Calculated properties

At the LDA level, chalcopyrite MgSiAs2 [I-42d, No. 122] ((001) plane strained biaxially by -3%) shows a strain energy of 9.429 meV atom⁻¹ and an average in-plane normal stress (+ tensile, − compressive) of -2.266 GPa.
According to CHGNet 0.3.0 (machine-learned potential), Ca2Co4B4ON [Cmmm, No. 65] (uniaxial ε_[100] = +2.4%, ε⊥ = 0) has a strain energy of 4.163 meV atom⁻¹ and a tension-positive uniaxial stress of 5.348 GPa.
According to r2SCAN+D3(BJ), BiN2F5 [Immm] (+3.6% shear strain between [010] and [100]) has a strain energy of 0.443 meV atom⁻¹ and a shearing stress of 0.234 GPa.
According to PET-MAD-S 1.6+D3(BJ) (machine-learned potential), ordered Sc0.25In0.5Al0.25N [R3m, No. 160] ((0001) plane strained biaxially by -1%) has a strain energy of 3.542 meV atom⁻¹ and an average in-plane normal stress (+ tensile, − compressive) of -5.245 GPa.